Calculated properties

r²SCAN predicts that a Ga atom (bonded to 4 O; 2.37 Å from the defect) at interstitial H (charge -1; as a hydroxyl; nearest metals Ga at 2.4 Å, Zn at 2.5 Å, Zn at 2.9 Å, Zn at 2.9 Å and Ga at 3.1 Å) in non-crystalline InGaZnO4 formed by cooling at 3 kelvin per picosecond (remark: such values missed their lab check; a learned potential made the glass; metals trap two of the electrons, and in HSE06 such forms are almost never as stable as charge +1) has a C_Q(⁷¹Ga) of -16.9 MHz and an electric-field-gradient (EFG) asymmetry η of 0.31.